Calculated properties

Within ωB97X-D3(BJ), the transition state of the gas-phase abstraction Cu(iPr-amd) + CH3 → Cu(CH3CH(CH3)NC(CH3)NC(CH3)CH3) + CH4 (doublet path; iPr-amd: N,N'-diisopropylacetamidinate) is found to have a magnitude of the imaginary frequency of 1313 cm-1, a Cu-C distance (additional bond between the two reactants) of 2.01 Å, a Cu-C Mayer bond order (additional bond between the two reactants) of 0.65, a total Hirshfeld charge on the first reactant's atoms of 0.14 e and a net spin population on the first reactant's atoms of 0.79. Within rev-vdW-DF2, Nb_Mo–H_ad defect pair in a free-standing trigonal-prismatic (2H) MoS2 monolayer (remark: the same atoms are lower as another defect; not checked against measurements) is found to have a binding energy (positive if they attract) (between neutral defects) of 1.51 eV. Within TASK on r2SCAN geometries, ZnO:Nb (P6₃mc) with [Nb] = 8.8×10²⁰ cm⁻³ (2.08% of Zn sites) (periodic array of neutral dopants, at the undoped r2SCAN lattice, site symmetry m, no spin-orbit coupling) (remark: not checked against measurements; another form is close in energy, and other methods may prefer it; one dopant per cell can't show mixed charge states; dopant states pin the Fermi level, so the carrier count is an estimate) is found to have a number of free electrons per dopant of 1.64. Within LAK on r2SCAN geometries, an O atom (bonded to 2 Ga and 1 Zn; 3.19 Å from the defect) at interstitial H (charge +1; as a hydroxyl; nearest metals Ga at 2.4 Å, Ga at 2.6 Å, Zn at 2.6 Å, Zn at 2.6 Å and Zn at 2.6 Å) in non-crystalline Ga-Zn oxide of metal composition Ga:Zn = 1:1 (remark: such values missed their lab check; a learned potential made the glass; includes a lasting rearrangement of the glass) is found to have a quadrupole coupling C_Q of ¹⁷O of 5.12 MHz. Within r2SCAN-D4/SMD//B3LYP-D4, the aqueous cleavage of the Si-O bond of Si(OH)2F-OSiH3 (a cluster model of SiO2) by water (helped by NH4⁺) (3 further explicit waters, etchant at 1 mol/L, associative path) (remark: this method missed its lab check; the change with temperature is unreliable) is found to have a log10 of the Eyring rate per bond in s⁻¹ (80 °C, 1 mol/L of etchant) of 3.1. Within B3LYP-D4/C-PCM with no outer waters, aqueous [Zn(C7H6N2)(OH)(H2O)2]⁺ (tetrahedral, singlet, ligand bound by 1 ring N, protonated at ring N; ligand, in any protonation state: benzimidazole) is found to have a highest harmonic wavenumber of 3815 cm-1. Within r2SCAN+rVV10, an individual rhodium atom adsorbed on Mo(110) bearing a (2×1) adlayer of oxygen in threefold-coordinated hollows at half-monolayer coverage (remark: the adatom is metastable, as it's lower once it enters or rearranges the surface) is found to have a distance to the nearest Mo atom (at its lowest site) of 2.36 Å, a height above the clean surface's outermost atom (at its lowest site) of 0.67 Å, a Bader charge (at its lowest site) of -0.34 e and a magnitude of its Hirshfeld spin moment (at its lowest site) of 0.00 μB. Within LAK on r2SCAN geometries, a Zn atom (bonded to 5 O; to 4 O without the defect; 2.71 Å from the defect) at interstitial H (charge +1; as a hydroxyl; nearest metals Zn at 2.2 Å, Zn at 2.4 Å, Zn at 2.7 Å, In at 2.7 Å and In at 2.9 Å) in glassy InGaZnO4 (remark: such values missed their lab check; a learned potential made the glass) is found to have a quadrupole coupling C_Q of ⁶⁷Zn of -13.4 MHz. Within rev-vdW-DF2//r2SCAN+rVV10, the reaction O-H* + MoOF4 → O-MoF4(OH)* on amorphous HfO2 with 6.7 OH/nm² (1.19 nm² cell) (remark: r2SCAN+rVV10 missed its lab check on barriers; a higher saddle may lie on the way; one patch of a glass that a learned potential made; other bonds change too; the saddle may be that of another motion) is found to have a transition-state energy (relative to the separated reactants) of -0.70 eV. Within HSE06 on r2SCAN+rVV10 geometries, Al in place of Hf paired with a vacancy of O at the 180° domain wall on (010) in polar orthorhombic (Pca21) HfO2 (with the tetragonal pattern kept and the polar layers in register, charge +1, defect at (0, 0, 0) and (-0.25, -0.25, -0.25) of the non-polar parent's cell, 3-fold O site, one defect per 53 Å² of wall) (remark: not checked against measurements; the defect partly reverses its neighbours; the wall slides freely from some places; uncorrected for its images' field, which can attract the wall) is found to have a binding energy to the wall (positive if they attract) of 0.862 eV. Within r2SCAN-D4/SMD//B3LYP-D4, the rupture of the Si–N linkage upon HF2⁻ attack on Si(NH2)2F–NHSiH3 (a molecular model of silicon nitride) in aqueous media (3 further explicit waters, etchant at 1 mol/L, associative path) (remark: this method missed its lab check) is found to have a Gibbs energy of the third intermediate relative to the separated reactants (adduct, 25 °C) of -9.6 kJ/mol, a Gibbs energy of the fourth transition state relative to the separated reactants (H transfer, 25 °C) of 1.1 kJ/mol, a Gibbs energy of the fourth intermediate relative to the separated reactants (adduct, 25 °C) of 6.6 kJ/mol, a Gibbs energy of the fifth transition state relative to the separated reactants (Si-N breaks, 25 °C) of 10.4 kJ/mol and a Gibbs energy of the product complex relative to the separated reactants (25 °C) of -55.7 kJ/mol. A Ga atom (bonded to 4 O at 1.82 to 1.92 Å) in non-crystalline In-Ga oxide of metal composition In:Ga = 1:1 (defect-free, quenched sample 2) was studied in HSE06 on r2SCAN geometries (remark: such values missed their lab check; a learned potential made the glass), where its quadrupole coupling C_Q of ⁷¹Ga equals 18.7 MHz. Within CCSD(T)//ωB97X-D3(BJ), dissociative electron ionisation of an isolated MoO2F2 molecule into MoOF2⁺, atomic oxygen and 2 outgoing electrons (remark: not checked against measurements; some of this molecule's thresholds have a large triples correction) is found to have a thermochemical threshold energy at 0 K of 15.97 eV. Within TASK on r2SCAN geometries, monoclinic Ga2O3 (β phase, C2/m) with a substitutional Ge density of 9.5×10²⁰/cm³ (2.5% of the Ga lattice sites) (periodic array of neutral dopants, site beside 4 O, at the undoped r2SCAN lattice, site symmetry m, no spin-orbit coupling) (remark: the same calculation in HSE06 missed its lab check; another form is close in energy, and other methods may prefer it) is found to have a theoretical change in the band gap on doping (between the host-like band edges) of -0.106 eV. The reaction Si-H* + Hf(MeCp)2Me2 → Si-Me* + HfH(MeCp)2Me (Hf(MeCp)2Me2 = dimethylbis(methylcyclopentadienyl)hafnium) on Si(100)-(2×1), with one H on each dimer atom (1.18 nm² cell) was studied in ωB97M-V//r2SCAN+rVV10 (remark: not checked against measurements), where its reaction energy (from the separated reactants to the adsorbed products) equals -0.82 eV, its reaction energy (from the separated reactants to the separated products) equals -0.19 eV and its desorption energy of the gaseous product equals 0.63 eV. Within ωB97M-V//ωB97X-D3(BJ), the gas-phase dissociative ionization e⁻ + GaHEt2 → GaHEt + C2H5⁺ + 2 e⁻ (remark: not checked against measurements) is found to have a thermochemical threshold energy at 0 K of 10.97 eV. a pseudomorphic Rh film on Re(0001) was studied in DFT-PBEsol (remark: the same calculation in r2SCAN+rVV10 missed its lab check on wetting), where its energy per atom to add monolayer 1 from the unstrained bulk metal (negative if it wets) equals -0.62 eV, its energy per atom to add monolayer 2 from the unstrained bulk metal equals 0.27 eV, its energy per atom to add monolayer 3 from the unstrained bulk metal equals -0.01 eV, its change in surface energy from the first monolayer, against the bulk metal equals -1.51 J/m², its binding energy per atom of the first monolayer against free atoms (positive if bound) equals 7.29 eV and its energy per atom to bury the first monolayer under the substrate's top layer equals 0.56 eV. Within HSE06-D3(BJ)//r2SCAN+rVV10, the reaction C2H7ClNSi* + H* → C2H8ClNSi at a full inhibitor layer of dichlorodimethylsilane (bound by SiMe2Cl2 + H* → SiC2H6Cl* + HCl; 2.6 per nm²) on amorphous Si3N4 with 4.3×10¹⁴ cm⁻² NH2 and 4.3×10¹⁴ cm⁻² NH (1.16 nm² cell) (remark: r2SCAN+rVV10 missed its lab check on layers' densities and losses; its edge-sharing tetrahedra may be unusually reactive; one patch of a glass that a learned potential made; the slab has a lower form) is found to have a reaction energy (to the separated products) of 3.70 eV. Within r2SCAN+rVV10, single K atom on freestanding 1T-ZrS2 monolayer with one S vacancy in the top S layer (at its deepest site) is found to have a height above the sheet's mid-plane of 3.78 Å, a Bader charge of K of 0.90 e, a shortest K-S distance of 3.10 Å and a shortest K-Zr distance of 3.85 Å. the aqueous oxidation of the Ge-S bond of GeH2(OH)-SGeH3 (a cluster model of GeS2) by Br2 (3 further explicit waters, etchant at 1 mol/L, multistep oxidation) was studied in ωB97M-V/SMD//B3LYP-D4 (remark: this method missed its lab check; the vibrations don't confirm a saddle; B3LYP-D4 and ωB97M-V disagree, so the saddle may be misplaced), where its Gibbs energy barrier at 25 °C (largest rise from the reactants or any minimum reached first) equals 31.2 kJ/mol, its log10 of the Eyring rate per bond in s⁻¹ (25 °C, 1 mol/L of etchant) equals 7.3 and its log10 of the second-order Eyring rate constant per bond in L mol⁻¹ s⁻¹ (25 °C, dilute limit) equals 7.3. the iron–bromine neutral-atom pair in isolation (lowest electronic state found, head-on collision, by centre-of-mass energy) was studied in scalar-relativistic r2SCAN (remark: not checked against measurements), where its distance of closest approach (at 1 eV) equals 1.679 Å, its distance of closest approach (at 3 eV) equals 1.611 Å, its distance of closest approach (at 10 eV) equals 1.462 Å, its distance of closest approach (at 30 eV) equals 1.262 Å, its distance of closest approach (at 100 eV) equals 1.012 Å and its distance of closest approach (at 300 eV) equals 0.794 Å. Within DFT-r2SCAN, a boron atom occupying an aluminum lattice site in cubic AlAs is found to have a distance from the B atom to its nearest neighbour, As (charge 0) of 2.19 Å and a displacement of the B atom from the lattice site (charge 0) of 0.01 Å. Within PBEsol on HSE06 geometries, an interstitial iron atom in 4H-SiC (4H polytype, charge -1, spin 1/2, about C1 symmetry, nucleus: C with 4 Si at 1.79 to 1.98 Å and 1 Fe at 2.00 Å, 2.0 Å from the atom with the most spin) is found to have an isotropic ¹³C hyperfine coupling a of -2.89 MHz, an axial ¹³C hyperfine coupling b (A∥ = a + 2b) of 3.58 MHz and a net spin on the atom (in its Voronoi cell) of 0.035 electrons. Within LAK on r2SCAN geometries, hydrogen-doped SnO2 (space group P42/mnm) with 2.08% of the oxygen substituted (1.1×10²¹ dopant atoms/cm³) (periodic array of neutral dopants, at the undoped r2SCAN lattice, no spin-orbit coupling) (remark: the same calculation in HSE06 missed its lab check; the Fermi level is uncertain) is found to have a Fermi level above the valence band edge of 3.331 eV and a rise of the absorption edge of 1.329 eV.